Computed values

According to r2SCAN with HSE06 band edges, a Rh atom occupying an Y lattice site (Rh_Y) in trigonal YOF (remark: such peaks were too low in GaN) has an emission peak energy for radiative electron capture in charge state 0 of 1.86 eV.
At the level of a mean-field microkinetic model on rev-vdW-DF2 (worse than guessing on published processes), thermal ALD of HfSi on Si-terminated HfSi(210) (axes b < c < a) from Hf(N(CH3)2)3Cp, then SiHCl3, then H2 (doses: 10 Pa for 2 s then 100 Pa for 10 s then 100 Pa for 10 s, with 5 s purges) (remark: this model missed its lab check; the model has no sink for the precursor's carbon, so any that stays limits growth; some by-products' volatility is assumed; no growth of HfSi, with solid HfC favoured; that may be false, as this functional puts deposition too far uphill) shows a net per-cycle Hf growth at 400 °C of 0.035 atoms/nm² and a net per-cycle Si growth at 400 °C of 0.034 atoms/nm².
According to r2SCAN on r2SCAN+rVV10 geometries, a C atom (in a molecule with no bond to the surface; bonded to 3 H and Si; 3.2 Å above the adsorbate-free surface's top heavy atom; one of 2 alike) of intact adsorbed SiMe3(OMe) on Ru(0001)-(2×2) with 0.25 ML of O in hcp sites (surface concentration Γ = 0.99 nm⁻²) (remark: the hole is probably overscreened in this small cell) has a q_Bader(C) with the core hole (hole charge included) of -1.38 e and a screening electrons gained by the adsorbate with the core hole (Bader count, which overstates charge transfer) of 0.30.
At the PBE0-D3(BJ) on r2SCAN+rVV10 geometries level, the reaction Si-O + CH3OH → Si-OCH3 + H-O of one molecule with one Si-O bond in non-crystalline La2Si2O7 (one representative site: d(Si–O) = 1.64 Å, attacked Si neighbors 4 O, leaving O neighbors 1 Si + 2 La, ∠Si–O–X = 95°, 118° from this bond) (remark: a learned potential made the glass; the molecule splits at another bond first) shows a theoretical zone-center band gap of the reacted supercell of 6.88 eV.
According to ωB97M-V//ωB97X-D3(BJ), the gas-phase dissociation Sc(NH2)(NEtMe)2⁻ → Sc(NH2)(NEtMe) + NEtMe⁻ (remark: not checked against measurements) has a dissociation energy at 0 K of 3.26 eV.
At the RPBE level, Hf interface diffusion at the Ru(0001) ∥ TiN(111) CSL interface (Ti termination) (16:13 coincidence cell, rotation angle 13.9°, TiN strained by 0.3% and 0.3%) (remark: the same calculation in r2SCAN missed its lab check; an idealized interface) shows a Q ∥ [2-1-10] (incl. any defect formation) of 3.71 eV, a Q ∥ [01-10] (incl. any defect formation) of 3.71 eV, a change in diffusion activation energy from bulk to boundary (direction of lowest activation energy) of -0.80 eV and a Qgb,min − Q_bulk + E_seg of -1.06 eV.
At the LAK on r2SCAN geometries level, an O atom (bonded to 3 Ga; 2.61 Å from the defect) at an O vacancy holding one H (charge -1; as H on metal; the missing O was bonded to 3 Ga; nearest metals Ga at 1.7 Å, Ga at 1.7 Å, Ga at 2.0 Å, Ga at 3.3 Å and Ga at 3.3 Å) in amorphous Ga2O3 (a-Ga2O3) (remark: such values missed their lab check; a learned potential made the glass; metals trap two of the electrons) shows a ¹⁷O QCC (C_Q) of -4.66 MHz.
At the RPBE on r2SCAN geometries level, an Y atom occupying a Pd lattice site (Y_Pd) in Pd2Si in P-62m (lowest-energy inequivalent site, rich limits bounded by the elemental phases or spontaneous vacancy formation, competing compounds not considered) (remark: not checked against measurements) shows a dissolution energy of Y from bulk Y (Pd-rich) of -0.58 eV and a dissolution energy of Y from bulk Y (Si-rich) of -1.58 eV.